First-principles data

Calculations on the (11-20) TaMo5 surface (space group P-3m1) (slab thickness = 8.9 Å) with HSE06 yield a workfunction of 4.6 eV.

Calculations on the (001) Ti2BN surface (space group Cmcm) (slab thickness = 6.0 Å) with r²SCAN yield a workfunction of 3.4 eV.

With r2SCAN+SOC, we obtain for the (010) CaRhZn surface (space group Pnma) (slab thickness = 6.6 Å) a workfunction of 3.3 eV.

Calculations on the (100) surface of Hf2IrSi2 (space group Immm) (5.6 Å film) with TM yield a workfunction of 4.4 eV.

With LDA, we obtain for a (100) film of NbNiAs (~9 Å thick, outermost As replaced by Sb) a workfunction of 4.7 eV.

With r²SCAN, we obtain for the (110) BaLa3 surface (space group P4/mmm) (slab thickness = 5.2 Å) a workfunction of 2.4 eV.

With BEEF-vdW, we obtain for a (101) film of BaMgAu (slab thickness of about 12 Å, indexed in the ordered cell, Au atoms nearest the surface replaced with Cu) a workfunction of 3.5 eV.

With r²SCAN, we obtain for the (010) Pd2NiTe4 surface (space group C2/m) (slab thickness = 10.2 Å) a workfunction of 4.8 eV.

Calculations on the (010) FeAuSb4 surface (space group P21/c) (slab thickness = 12.8 Å) with HSE06 (remark: doubtful) yield a workfunction of 4.1 eV.

Calculations on a (110) film of MgPdAuZn (~13 Å thick, outermost Au replaced by Pt) with PBEsol yield a workfunction of 4.4 eV.

Calculations on the (100) Sc5GaTe4 surface (space group I4/m) (slab thickness = 9.1 Å) with mBEEF yield a workfunction of 3.4 eV.

With r²SCAN, we obtain for the (001) surface of Pt2Cu5 (space group C2/c) (17.0 Å film) a workfunction of 4.7 eV.

With HSE06, we obtain for the (100) surface of VCr8 (space group I4/mmm) (12.7 Å film) (remark: doubtful: a missing or small moment may come from starting with too little spin, or none) a workfunction of 4.1 eV.

Calculations on a (100) film of ZrMo4 (roughly 7 Å in thickness, a {210} face of the cubic parent, outermost molybdenum substituted with tungsten) with vdW-DF2 yield a workfunction of 4.0 eV.

Calculations on the (110) surface of NbMo2 (space group I4/mmm) (9.0 Å film) with r²SCAN yield a workfunction of 4.4 eV.

Calculations on a (001) film of Au4Ag3In2 (slab thickness of about 8 Å, indexed in the ordered cell, Ag atoms nearest the surface replaced with Ni) with HSE06 yield a workfunction of 4.4 eV.

Calculations on the (11-20) surface of La3ZnN (space group R-3c) (3.5 Å film) with r²SCAN yield a workfunction of 2.6 eV.

With PBEsol, we obtain for the (110) inverse Heusler Fe2CoAl surface (slab thickness = 6.0 Å) a workfunction of 4.9 eV.

With PBEsol, we obtain for a (110) film of IrCo2Al (ca. 7 Å thick) a workfunction of 5.0 eV.

Calculations on the (110) surface of NiCuZnAl (space group P4mm) (4.1 Å film) with r2SCAN+rVV10 yield a workfunction of 4.7 eV.

Calculations on the (010) Sc4CN surface (space group C2/m) (slab thickness = 9.7 Å) with PBEsol yield a workfunction of 3.1 eV.

Calculations on the (100) surface of Nb6WPd (space group I4/mmm) (9.2 Å film) with PBEsol yield a workfunction of 4.4 eV.

Calculations on the (100) MnFe3 surface (space group I4/mmm) (slab thickness = 3.4 Å) with LDA yield a workfunction of 4.0 eV.

Calculations on the (100) surface of La3SnSb2 (space group Immm) (9.0 Å film) with AM05 yield a workfunction of 3.3 eV.

Calculations on a (110) film of IrCoCuAl (ca. 8 Å thick) with HSE03 (remark: doubtful) yield a workfunction of 4.7 eV.

With rVV10, we obtain for a sheet of MnSnSe4 (space group P2/m) (3 layers) a workfunction of 5.7 eV.

With HSE06, we obtain for the (110) La8AuZn2 surface (space group C2/m) (slab thickness = 10.0 Å) a workfunction of 2.8 eV.

Calculations on the (101) Zr4AuGe surface (space group P4/mcc) (slab thickness = 4.2 Å) with PBEsol yield a workfunction of 3.9 eV.

Calculations on a (110) film of TiV5 (roughly 14 Å in thickness, a {211} face of the cubic parent, outermost vanadium substituted with niobium) with LDA yield a workfunction of 3.5 eV.

Calculations on the (10-10) MnAl5 surface (space group P6322) (slab thickness = 12.4 Å) with OFR2 (remark: doubtful) yield a workfunction of 4.1 eV.

With r²SCAN, we obtain for the (100) CaFeC surface (space group P4/nmm) (slab thickness = 12.0 Å) a workfunction of 3.4 eV.

With r2SCAN+rVV10, we obtain for the (110) Ti5TaCo4 surface (space group P4/mmm) (slab thickness = 8.3 Å) (remark: doubtful) a workfunction of 4.2 eV.